First-principles data

ordered Hf0.5Zr0.25Ti0.25S2 (#25), at 4.5 GPa / DFT-PBEsol / volume 18.5 Å³ per atom